DFT results

| crystal | space group | theory | result |
|---|---|---|---|
| CeSi2 | I4_1/amd, tetragonal | r2SCAN, from the Fermi surface | mean plasma frequency 4.40 eV |
| CoCaF4 | I4_1/a, tetragonal | r2SCAN+U | formation energy -3.3 eV per atom |